1. HoCuTeS (P3m1): hybrid DFT (HSE06) (remark: 4f levels left out) calculated electronic band gap 1.6 eV
2. ZnZrNb$_2$O$_8$ (C2/c): HSEsol calculated electronic band gap 5.0 eV